Simulation summary

Calculations on In2SnY (space group No. 123) (gap: HSE06, wavelength: 193, period: 100, width: 30, height: 150) with PBEsol, with independent particles yield a thin-film refractive index (n) at λ = 193 nm of 0.56 and an extinction coefficient k of the film at 193 nm of 2.22. Calculations on a (100) slab of CaBe2Ge2-type GdIr2Si2 with r2SCAN+rVV10 yield an E_surf of 2.11 J/m2. Calculations on AlInNa2S4 (space group No. 82) with r2SCAN, harmonic yield a softest optical mode frequency at the Γ point (r2SCAN, negative for an unstable mode) of 93 cm^-1, a highest Γ-point phonon frequency without LO-TO splitting (r2SCAN) of 444 cm^-1, a min. cell-doubling phonon freq. (r2SCAN, imaginary as negative) of 28 cm^-1, a max. imag. phonon freq. (r2SCAN, listed as negative, 0 if none) of 0 cm^-1, a max. phonon freq. (r2SCAN) of 485 cm^-1 and an average phonon frequency ⟨ω⟩ calculated with r2SCAN of 211 cm^-1. Calculations on GeSe3Si (space group No. 12) with ensemble Monte Carlo (on r2SCAN's valleys corrected by HSE06) yield an electron ⟨v⟩ over the first 50 nm travelled at F = 20 kV/cm of 0.53 10⁷ cm/s and an electron drift velocity at 20 kV/cm of 0.588 10⁷ cm/s.